formula  space group  case  theory  remark  result  observed
ZrTi₂Zn₂Sn₂  Fmmm  (010) biaxial strain, ε = -1%  DFT (PBE)  doubtful: the average over energy may be far from the value at the Fermi level itself, and can even change the other way  density of states within about 0.2 eV of the Fermi level 0.724 states/eV per atom  -
InS  -  free-standing 2D crystal  HSE06 hybrid DFT  -  calculated smallest direct gap 3.232 eV  -
rutile GeO₂  -  -  GW (G0W0@PBE)  -  calculated smallest direct gap 3.629 eV  optical gap = 5.35 eV (rutile, direct-allowed transition)
K₅Mn₃O₆  I4̄2d  -  r2SCAN meta-GGA  -  largest spin moment on one atom 4.280 μB  -